First-principles data

- bare Rh(111), surface Rh atom (bonded to 9 Rh, and to N of the adsorbate; 0.1 Å above the adsorbate-free surface's top heavy atom) beside intact adsorbed NH3, coverage 1.01 per nm²: r2SCAN on r2SCAN+rVV10 geometries Bader effective charge of rhodium in the ground state 0.11 e, final-state Bader charge of Rh, including the core-hole charge -0.01 e